ωB97M-V/SMD//B3LYP-D4 with no outer waters predicts that [Fe(C$_2$H$_7$NO)$_2$(H$_2$O)$_2$]²⁺ dissolved in water (octahedral, quintet, ligand bound by 2 alcohol OH and 2 amine N, protonated at coordinated alcohol O ×2; ligand, in any protonation state: ethanolamine) has a lowest Fe–N(amino) Wiberg bond order of 0.21, a max WBI(Fe–N_amine) to the ligand of 0.22, a lowest Wiberg bond order from Fe to the ligand's alcohol OH of 0.12, a highest Wiberg bond order from Fe to the ligand's alcohol OH of 0.14, a min. Fe–O(aqua) Wiberg bond order (WBO) of 0.15 and a largest Fe–water Wiberg bond order of 0.16.